First-principles data

[r²SCAN+rVV10] NH2/OH/NH-terminated amorphous Si2N2O (1.7, 3.4 and 3.4 groups/nm², respectively), reaction O-H* + HfCp(NMe2)3 → O-Hf(NMe2)3* + CpH (HfCp(NMe2)3 = (cyclopentadienyl)tris(dimethylamido)hafnium), 1.18 nm² supercell (remark: its edge-sharing tetrahedra may be unusually reactive; one patch of a glass that a learned potential made; the slab has a lower form): final-state (FS) bond length of the new Hf–O bond = 1.99 Å
[rev-vdW-DF2] substitutional O at the Ta site 3.3 Å below the Si-terminated TaSi2(10-12) surface, optimized geometry has O off its nominal site (remark: this method missed its lab check on pure metals): energy to replace one tantalum atom with oxygen, using gaseous H2O minus H2 as the source and solid tantalum as the sink = 3.33 eV, solute segregation energy (zero at the corresponding site 4.2 Å deep, negative where this site is more stable) = -0.50 eV
[DFT-r2SCAN] In-Ga-Zn oxide (amorphous, 2:1:2 metal atomic ratio), In atom (with a share of the trapped electrons; neighbours O at 2.13, 2.13, 2.27, 2.48 and 2.59 Å; nearest metal Zn at 2.86 Å; 4.5 Å from the defect) at interstitial H (charge -1; as a hydroxyl; nearest metals Zn at 2.4 Å, Ga at 2.5 Å, Ga at 2.6 Å, In at 2.8 Å and Ga at 2.8 Å) (remark: such values missed their lab check, which had only other elements; a learned potential made the glass; the structure isn't a minimum in HSE06; it may ionize in a larger cell; metals trap two of the electrons, and in HSE06 such forms are almost never as stable as charge +1; includes a lasting rearrangement of the glass; the sign means little, as η is near 1): ¹¹⁵In nuclear quadrupole coupling constant (C_Q) = 191 MHz, EFG asymmetry parameter η = 0.97
[DD-RSH-CAM] α-GeSe, N interstitial (remark: a lower state may be missing; this method missed its lab check): ε(+1/-1) − Ev = 0.20 eV, Ec − ε(+1/-1) = 1.09 eV
[RPBE//rev-vdW-DF2] CH3CCHCCH* dissociation to CH3CCH* + CHC* on NiSi2(111)-Si: reaction barrier measured from the adsorbed reactant = 1.89 eV
[DFT-PBEsol] wurtzite-type GaN, stress-free, uniform polarization reversal through the layered hexagonal structure (remark: not checked against measurements): ferroelectric switching barrier = 468.1 meV per formula unit
[r²SCAN-D4//ωB97X-D3(BJ)] the gas-phase dissociative ionization e⁻ + AlCl2(NHMe) → AlCl(NHMe) + Cl⁺ + 2 e⁻ (remark: not checked against measurements): 0 K thermochemical limit for the reaction = 18.03 eV
[harmonic transition-state theory on rev-vdW-DF2] elementary step CH3OH* → CH3* + OH* on Mo(110) at an F precoverage of 10.7 nm⁻², surface cell area 1.12 nm² (remark: this method missed its lab check on clean surfaces' barriers; the layer has a lower arrangement that the search missed; counts from the reactant's rearranged layer; the top may be too high, as its layer is in a higher form than the reactant's; any barrier to entering the layer is left out): base-10 logarithm of the reaction probability per incident gas molecule at 300 °C, if not blocked by the layer = -4.2
[scalar-relativistic CCSD(T)] isolated neutral Be–Nb diatomic system, zero of energy at infinitely separated atoms, lowest electronic state obtained (remark: not checked against measurements): potential energy of interaction with the atoms 1.4 Å apart = 5.884 eV, potential energy of interaction with the atoms 1.5 Å apart = 3.847 eV, potential energy of interaction with the atoms 1.6 Å apart = 2.503 eV, potential energy of interaction with the atoms 1.8 Å apart = 0.732 eV, potential energy of interaction with the atoms 2 Å apart = -0.326 eV, potential energy of interaction with the atoms 2.2 Å apart = -0.838 eV
[r²SCAN-D4//ωB97X-D3(BJ)] gaseous Mo(Me-amd)⁻, septet, anion of: (N,N'-dimethylacetamidinato)molybdenum (remark: the triplet is spin-contaminated, so the true gap may differ much; a ground state's spin is unsure): electronic energy of the triplet relative to the septet = 0.67 eV
[DFT-r2SCAN] amorphous In2O3 (a-In2O3), 9 non-hydroxyl O atoms (those within 4 Å of the defect) at interstitial H (charge -1; as a hydroxyl; nearest metals In at 2.5 Å, In at 2.5 Å, In at 2.6 Å, In at 2.8 Å and In at 2.8 Å) (remark: not checked against measurements; a learned potential made the glass; it may ionize in a larger cell; metals trap two of the electrons, and in HSE06 such forms are almost never as stable as charge +1; includes a lasting rearrangement of the glass; without the cell's charged background, about 0.2 eV higher per unit of positive charge): site-averaged initial-state O 1s CLBE shift relative to the same sites without the defect = -0.06 eV
[PBEsol on r²SCAN+rVV10 geometries] a free-standing (100) film of 2 cation layers cut from polar orthorhombic (Pca21) HfO2, polar axis c, with 2 H2O taken up on each face per 25 Å² cell (remark: the same calculation in r2SCAN+rVV10 missed its lab check; rough, as the bare film leaves this phase): mean H2O uptake energy per molecule, relative to the adsorbate-free film (negative if downhill) = -1.254 eV
[DFT-HSE06] vacant Ge site near the interface between a pseudomorphic Si0.75Ge0.25 layer and its Si(001) substrate, 3.4 Å from interface 1 on the Si0.75Ge0.25 side, at a site with 2 Ge and 2 Si nearest neighbours (remark: one site in one model; one charge is only metastable; includes a wider rearrangement of the stack; this method missed its lab check; includes rebonding): vertical charge transition level above the Si0.75Ge0.25 VBM (charge +1 → 0) = 0.10 eV, E_relax after vertical transition (+1 → 0) = 0.39 eV, ΔQ (+1/0) = 24.8 amu^½ Å
[DFT-PBEsol] wurtzite Ga0.75Sc0.25N with 25% Al on the cation sublattice, unstressed, one Ga24Sc12Al12N48 SQS, uniform polarity inversion across the flat-layer hexagonal state (remark: not checked against measurements): ferroelectric switching barrier = 196.9 meV per formula unit, reaction energy of polarization switching, E_final − E_initial, without dopant rearrangement = 1.7 meV per formula unit
[DFT-r2SCAN] β polymorph of Ga2O3 (C2/m) with 9.5×10²⁰ cerium atoms per cm³ in place of 2.5% of its gallium atoms, charge-neutral periodic doping, site bonded to 6 oxygen atoms, cell fixed to the undoped r2SCAN lattice, no spin-orbit interaction (remark: not checked against measurements; dopant states pin the Fermi level, so the carrier count is an estimate): spin magnetic moment per dopant atom = 0.81 Bohr magnetons, site-projected magnetic moment of Ce = 0.74 Bohr magnetons, magnetic moment on the neighbours of Ce = -0.04 Bohr magnetons
[DFT-HSE06] tetragonal (P42/nmc) ZrO2 with Ca on 6.25% of the cation sites and compensating vacancies on 3.12% of the O sites, stress-free, one quasi-random Zr30Ca2O62 cell (remark: not checked against measurements; the tetragonal cell is distorted, and is tetragonal only on average; the cell is held, and may deform if free): mean optical dielectric constant = 4.59